{"compound": "a-InGaZnO₄ cooled at a rate of 3 × 10¹² K/s", "system": "In atom (bonded to 6 O; 3.99 Å from the defect) at interstitial H (charge -1; as H on metal; nearest metals Zn at 1.5 Å, Ga at 2.5 Å, Ga at 2.7 Å, In at 2.9 Å and Ga at 3.0 Å)", "method": "HSE06 on r²SCAN geometries", "remark": "such values missed their lab check, which had only other elements; a learned potential made the glass; usually not the lowest form at this charge; includes a lasting rearrangement of the glass", "C_Q (e²qQ/h) of ¹¹⁵In [MHz]": 169}
{"compound": "pseudomorphic Mo on bare WC(0001), ending in W", "system": "2 monolayers", "method": "r²SCAN+rVV10", "work function [eV]": 4.20, "closest film–substrate contact to W, first film layer [Å]": 2.82, "Bader partial charge per atom in the first layer [e]": 0.10, "magnitude of the Hirshfeld spin moment per top-layer atom [μ_B]": 0.00, "top-layer d-band center, εd − EF [eV]": -0.13}
{"compound": "Ti at the Σ5 (310)[001] symmetric tilt grain boundary in fcc Al", "system": "0.99 solute atoms per nm²", "method": "RPBE", "remark": "the same calculation in r2SCAN missed its lab check; the solute's site lies off the boundary plane", "strongest-binding-site segregation energy, relative to the most stable site in bulk Al (negative if bound) [eV]": 0.06}
{"compound": "the reaction Al(CH3)2* + MoO2F2* → Al(CH3)2F* + MoO2F* on Mo(110)", "method": "harmonic transition-state theory on optB88-vdW//rev-vdW-DF2", "remark": "the same calculation in rev-vdW-DF2 missed its lab check on barriers; only an estimate, as no saddle converged", "log10 of the forward rate coefficient in s⁻¹ per surface site at 200 °C, for unit coverages of the reactants": 8.6, "log10 of the forward rate coefficient in s⁻¹ per surface site at 300 °C, for unit coverages of the reactants": 9.3, "log10 of the forward rate coefficient in s⁻¹ per surface site at 400 °C, for unit coverages of the reactants": 9.7}
{"compound": "Ce-substituted Pca2₁ ZrO₂, 6.25% of cation sites", "system": "uniform switching through the tetragonal structure, (111) film, ε_biax = -2%, one quasirandom Zr₃₀Ce₂O₆₄ cell", "method": "HSE06 on r²SCAN+rVV10 geometries", "calculated Eg (at the transition state) [eV]": 4.21}
{"compound": "IrAl (CsCl prototype), Σ3 (111)[1-10] symmetric tilt grain boundary, Ti on Ir site", "system": "0.62 nm² per solute atom", "method": "DFT (r2SCAN)", "remark": "not checked against measurements; the fracture surfaces are metastable", "solute-induced change in the work of separation per solute atom in the Rice-Wang model, lowest-energy site on either fracture surface (negative = embrittling) [eV]": -1.32, "segregation-induced change in ideal work of fracture per unit area, solute at its most stable site on either fracture surface [J m⁻²]": -0.34, "E(solute at its most stable site on either fracture surface) − E(solute substituted in bulk IrAl) [eV]": -2.26}
{"compound": "CF₂O(ads) → CFO(ads) + F(ads) on the Cu(111) surface", "method": "r²SCAN+rVV10//rev-vdW-DF2", "remark": "the same calculation in rev-vdW-DF2 missed its lab check", "activation energy from the adsorbed reactant [eV]": 0.21, "apparent activation barrier, referenced to the gas-phase reactant [eV]": -0.04}
{"compound": "gas-phase reaction SiMe3(OSiH3) → SiMe2(OSiH3) + Me", "method": "ωB97M(2)//PBE0-D3(BJ)", "bond dissociation enthalpy at 298 K [kJ mol⁻¹]": 399.5}
{"compound": "tetragonal rutile SnO₂", "system": "N replacing O, charge +2, spin 1/2, about C1 symmetry, nucleus: Sn with 6 O at 1.99 to 2.29 Å, 3.3 Å from the atom with the most spin", "method": "DD-PBE0 on HSE06 geometries", "remark": "this charge is never the stable one; the isotropic part lacks core polarization", "isotropic ¹¹⁹Sn hyperfine coupling constant A_iso [MHz]": -82.0, "axial hyperfine parameter b(¹¹⁹Sn) in A∥ = a + 2b [MHz]": -11.4}
{"compound": "oxidation of the Si-Si bond in the silicon cluster model SiH₂(OH)-Si(OH)₃ by H₂O₂ in aqueous solution", "system": "explicit solvation by 3 extra waters, 1 molar etchant, oxidation in more than one elementary step", "method": "DLPNO-CCSD(T)/CBS//B3LYP-D4 plus ωB97M-V/SMD solvation", "remark": "this method missed its lab check", "relative Gibbs energy of the pre-reactive complex (25 °C, separated reactants as zero) [kJ mol⁻¹]": 19.4, "free energy ΔG of the reaction intermediate referenced to infinitely separated reactants (adduct, 25 °C) [kJ mol⁻¹]": 91.6, "free energy of the second transition state (Si–O bond forming, Si–Si and O–O bonds breaking, hydrogen transfer) with respect to the isolated reactants at 25 °C [kJ mol⁻¹]": 94.0, "Gibbs energy ΔG of the post-reactive complex relative to the reactants at infinite separation (25 °C) [kJ mol⁻¹]": -581.8}
{"compound": "amorphous indium gallium zinc oxide with an atomic ratio of In:Ga:Zn = 5:1:3", "system": "O atom (bonded to 3 In at 2.02 to 2.15 Å), quenched structure 3, no defects", "method": "LAK on r²SCAN geometries", "remark": "such values missed their lab check; a learned potential made the glass", "NQCC C_Q for ¹⁷O [MHz]": 4.29}
{"compound": "In₂O₃ (Ia-3) doped on In sites at an atomic ratio Nb/(Nb + In) = 6.25% (1.9×10²¹ cm⁻³)", "system": "ordered array of neutral impurities, 6 nearest-neighbor O, pure host's r2SCAN lattice, local symmetry 2, spin-orbit coupling neglected", "method": "LAK on r²SCAN geometries", "remark": "not checked against measurements; another form is close in energy, and other methods may prefer it", "doped-to-undoped band velocity ratio at the Fermi surface, corrected for supercell band folding": 0.84, "unfolded spectral weight at the Fermi wave vector kF [%]": 80, "Nb-projected weight of the band at EF [%]": 12, "projected weight of the undoped band on the atom to be replaced, at the Fermi surface [%]": 3.4}
{"compound": "Si2 W1", "space_group": "I4/mmm", "system": "migration of the Al interstitial", "method": "PBEsol on r²SCAN geometries", "remark": "not checked against measurements; may not be converged with the cell's size", "E_sol of Al at the highest saddle point (μ_Al = E_bulk) [eV]": 6.88}
{"compound": "monoclinic HfO₂", "system": "Os replacing Hf, total magnetization (μB): 2 for q = +2, 3 for q = +1", "method": "hybrid DFT (HSE06)", "remark": "a lower electronic state was found; such energies were too low in their lab check", "vertical emission energy for radiative electron capture at charge state +2 [eV]": 2.66}
{"compound": "gas-phase dissociation In(OEt)3 → In(OEt)2 + OEt", "method": "PBE0-D3(BJ)//ωB97X-D3(BJ)", "remark": "not checked against measurements; a structure keeps a stray imaginary mode", "BDE(0 K) [eV]": 2.67}
{"compound": "amorphous indium gallium zinc oxide with an atomic ratio of In:Ga:Zn = 2:1:3", "system": "O atom (neighbours Ga at 1.80 Å (which has 3 O), Zn at 1.97 Å (4 O), In at 2.12 Å (6 O); 2.76 Å from the defect) at an O vacancy holding one H (charge 0; as H on metal; the missing O was bonded to 2 In, 1 Ga and 1 Zn; nearest metals Zn at 2.1 Å, In at 2.2 Å, In at 2.2 Å, Ga at 2.2 Å and Zn at 3.4 Å)", "method": "LAK on r²SCAN geometries", "remark": "not checked against measurements; a learned potential made the glass; this form is never the stable one in HSE06", "Fermi contact coupling A_iso of ¹⁷O [MHz]": -14.2, "principal ¹⁷O hyperfine coupling constant of smallest magnitude [MHz]": -5.2, "¹⁷O hyperfine tensor eigenvalue of second-largest magnitude [MHz]": -5.5, "¹⁷O HFC tensor principal value of greatest magnitude [MHz]": -32.0}
{"compound": "clean Ru(0001) surface", "system": "reaction HfCpCl3 → C5H4Cl3Hf* + H* (by C-H scission; HfCpCl3 = trichloro(cyclopentadienyl)hafnium) at a full inhibitor layer of acetylacetone (enol) (bound by Hacac → C5H7O2* + ½ H2; 2.5 per nm²), cell footprint 1.57 nm²", "method": "r²SCAN+rVV10", "remark": "the inhibitors move aside, over an unknown barrier", "r‡(C–H) for the reacting atoms [Å]": 1.34, "r‡(H–Ru) for the reacting atoms [Å]": 1.76, "r‡(C–Ru) for the reacting atoms [Å]": 2.24}
{"compound": "m-HfO₂ (-111) slab in vacuum (P21/c, 6 cation layers)", "system": "2×1 cell, bare, doped with 1 Si for Hf per 87 Å² cell, dopants in the middle layers", "method": "PBEsol on r²SCAN+rVV10 geometries", "remark": "not checked against measurements", "Si solution energy E_sol (α-cristobalite as source, monoclinic HfO₂ as by-product) [eV per Si]": 2.164, "size of the change in the vacuum-level discontinuity caused by doping [eV]": 0.21}
{"compound": "Si(100)-(2×1), with one H on each dimer atom", "system": "reaction Mo(CO)6 → Mo(CO)5* + CO, 1.18 nm² cell", "method": "rev-vdW-DF2//r²SCAN+rVV10", "remark": "r2SCAN+rVV10 missed its lab check on barriers", "surface reaction barrier starting from the adsorbed state [eV]": 1.41, "apparent barrier (transition state vs. separated reactants) [eV]": 1.05}
{"compound": "Si₄O₅N₂/Si(001)", "system": "mean line of the regular Si atoms inside the Si in a stack", "method": "PBEsol on HSE06 geometries", "remark": "one small model of the interface; the frozen core made Si's shifts 12% too large in test molecules", "standard deviation of per-atom Si 2p shifts in the initial-state approximation [eV]": 0.12}
{"compound": "Ti_Ga at the 180° domain wall parallel to (10-10) in hexagonal wurtzite GaN", "system": "zigzag inversion domain boundary (IDB*), charge state q = +1, one defect per 99 Å² of wall", "method": "r²SCAN on r²SCAN+rVV10 geometries", "remark": "not checked against measurements; uncorrected for its images' field, which can attract the wall", "defect binding energy at the domain wall, where positive values favour binding [eV]": 0.137, "magnitude of the defect energy difference between the two domains [eV]": 0.000}
{"compound": "Si dangling bond (backed by two Si and one Ge) with added F near the interface of SiO2 on Si0.75Ge0.25(110) strained to Si", "system": "located in Si₀.₇₅Ge₀.₂₅, interface 2 at a distance of 0.9 Å", "method": "DFT (r2SCAN)", "remark": "one site in one model; the site was built around H, so may be tight; a lower structure may be missing; not checked against measurements", "dissociation energy for release of a free F atom, defect charge q = 0 in both initial and final states [eV]": 5.50, "binding energy relative to an isolated F atom (positive if bound) with the Fermi level at the valence band maximum of Si₀.₇₅Ge₀.₂₅ [eV]": 5.50, "binding energy relative to an isolated F atom with the Fermi level at midgap of Si₀.₇₅Ge₀.₂₅ (positive = bound) [eV]": 5.50, "binding energy relative to an isolated F atom with the Fermi level at the conduction band minimum of Si₀.₇₅Ge₀.₂₅ (positive = bound) [eV]": 5.50}
{"compound": "carbon-doped oxide (SiCOH) with one CH3 per Si (amorphous Si₂₂C₂₂O₃₃H₆₆ model)", "system": "one CO molecule, at one supercell's bottleneck, with a closest C–H contact of 2.55 Å and its centre 1.36 Å from the nearest atom of the empty host", "method": "r²SCAN+rVV10", "remark": "the glass is a bond-switching model; a lower path may be missing; the top is approximate, as no saddle converged", "jump length across the barrier [Å]": 4.7, "Δr_max of the glass atoms (initial to final state of the jump) [Å]": 2.4, "ΔE‡ for that one hop from the shallower to the deeper site (coarser settings) [eV]": 0.06, "single-hop migration barrier from the deeper site (coarser settings) [eV]": 0.38}
{"compound": "δ-Ni₅Ga₃", "system": "cell chosen so that a < b", "method": "DFT (r2SCAN)", "remark": "not checked against measurements", "EPC constant λ": 0.175, "transport electron-phonon coupling constant λtr along a": 0.209, "transport e-ph coupling strength in the b direction, λtr,b": 0.201, "transport electron-phonon coupling strength λtr for current along c": 0.184, "Allen-Dynes logarithmic average phonon frequency [meV]": 18.0}